Calculations on Cu2HgSnTe4 (I-42m) (-1.2% uniaxial strain along [001]) with PET-OMat-S (machine-learned potential) yield an average volume per atom of 31.1 Å³/atom.
Calculations on orthorhombic Cu<sub>2</sub>SnC<sub>2</sub> (Imm2, No. 44) with rev-vdW-DF2 yield a ΔE<sub>f</sub> of 1.01 eV per atom.
Calculations on WV2Ge2Si4 (C2/m) with r2SCAN yield an average volume per atom of 13.5 Å³/atom.
With TM, we obtain for orthorhombic CrNi<sub>3</sub> (Pmmm, No. 47) (remark: doubtful) a magnetic moment of 0.26 μ_B/atom.